Calculated properties

CuInAl2Ga2O8 (Imm2) / r²SCAN / average nearest-neighbor distance around Ga (CN = 6): 2.000 Å
SrYAl2Ga2 (Imm2) / r²SCAN / average nearest-neighbor distance around Ga (CN = 6): 2.833 Å